HSE gives a niobium dopant on a titanium site (Nb$_{\mathrm{Ti}}$) (site 2 of 2) in Ti$_{4}$GaC$_{2}$As (P$\bar{6}$m2) (1/16 substitution) a substitution energy E$_{sub}$ of 0.21 eV.
LDA+U gives a neutral interstitial oxygen atom (O$_{\mathrm{i}}$) in La$_{3}$MnGaS$_{7}$ (P6$_{3}$) (supercell of 24 atoms) (remark: not the ground state) a total spin moment per cell of 10 μ_B and a maximum site-projected spin moment of 4.426 μ_B.
GGA-PBEsol gives a neutral vacant zinc site (Va$_{\mathrm{Zn}}$) (site 2 of 4) in ordered Sr$_{0.25}$Ca$_{0.75}$Zn$_{2}$ (P3m1) (36-site supercell, all Δμ = 0 relative to the elemental phases) a formation energy of 1.46 eV.
r²SCAN gives ordered PdAl$_{0.875}$Ga$_{0.125}$ (Cmmm) (mid pair) a near-Fermi-level density of states (DOS, window half-width ≈ 0.4 eV) of 0.322 states/eV per atom and an E(pair) − E(isolated defects) of 0.001 eV.
HISS gives ordered Cs0.25Rb0.75GdSe2 (R-3m) a hole eff. mass (directional harmonic avg.) of 0.434 m_0, a highest Gamma-point phonon wavenumber of the calculated cell of 175.6 cm-1, a maximum site-projected spin moment of 7.035 μ_B and a mixing enthalpy with respect to R$\bar{3}$m RbGdSe$_{2}$ and R$\bar{3}$m CsGdSe$_{2}$ of 4.112 meV per atom.
HSE predicts that a bismuth dopant on a tin site (Bi$_{\mathrm{Sn}}$) in La$_{5}$Ir$_{2}$Sn (Fmmm) (1/4 substitution) has a near-Fermi-level density of states (DOS, window half-width ≈ 0.4 eV) of 0.776 states/eV per atom.
HISS predicts that a slab cut parallel to the (001) plane of Co$_{2}$Pt (~11 Å thick, outermost Co replaced by Ni) (remark: doubtful: the cells may be in different spin or electronic states, so their differences needn't come from the stated change) has a net spin moment of 1.34 Bohr magnetons per atom.
r2SCAN+SOC gives neutral interstitial platinum (Pt$_{\mathrm{i}}$) in Sr$_{2}$RhPt$_{3}$Si$_{4}$ (P$\bar{4}$m2) (30-site supercell, all Δμ = 0 relative to the elemental phases) (remark: doubtful: it includes the strain energy of another functional's geometry) a formation energy of 1.72 eV.
r2SCAN+D3(BJ)+SOC gives a sheet of InBiS (C2/m) (3 layers) an electron affinity (EA) of 3.91 eV.
HSE gives the (11-20) surface of Ti3TaAl2C2 (P3m1) (4.6 Å film) a WF of 3.79 eV.
HSE06+D3(BJ) gives HfPtS2Se2 (P3m1) a calculated maximum bandgap in the neighbourhood of the Fermi energy of 0.958 eV and a calculated gap between the highest occupied and lowest unoccupied levels of 0.958 eV.
MACE-MPA-0 (machine-learned potential) predicts that CrIr$_{3}$ (0001) (P6$_{3}$/mmc) (film thickness 6.4 Å) has a specific surface energy of 2.43 J m⁻².
r²SCAN predicts that a neutral nickel-on-lanthanum antisite (Ni$_{\mathrm{La}}$) in La$_{2}$Ni$_{3}$AuAs$_{4}$ (P$\bar{4}$m2) (30-site supercell, all Δμ = 0 relative to the elemental phases) has a formation energy of 4.96 eV.
HSE gives a zirconium dopant on an yttrium site (Zr$_{\mathrm{Y}}$) in YCu$_{4}$ (Fmmm) (1/6 substitution) a near-Fermi-level density of states (DOS, window half-width ≈ 0.4 eV) of 0.377 states/eV per atom.
r2SCAN+SOC gives neutral interstitial germanium (Ge$_{\mathrm{i}}$) in BaRh$_{6}$Ge$_{4}$ (P$\bar{6}$m2) (33-site supercell, all Δμ = 0 relative to the elemental phases) (remark: doubtful: it includes the strain energy of another functional's geometry) a formation energy of 3.32 eV.
r²SCAN gives ordered In$_{0.6}$Al$_{0.4}$P (010) (C2/m) (film thickness 5.6 Å) a mean nearest-neighbour distance of 2.454 Å, a z$_{max}$ − z$_{min}$ of the slab's atomic positions of 4.473 Å and a shortest interatomic distance d$_{min}$ of 2.221 Å.